RaPtO3 (space group P63mc); r2SCANh; calculated minimum direct band gap: 3.40 eV; density: 9.57 g/cc
ThIrPtSi2 (space group P4/nmm); r2SCAN; E_form: -1.15 eV/atom
Na2CuFe2O6 (space group C2); r2SCAN+U; calculated minimum direct band gap: 0.53 eV
NaTi2O2 (space group R-3m); r2SCAN; magnetization M: 0.00 μ_B/atom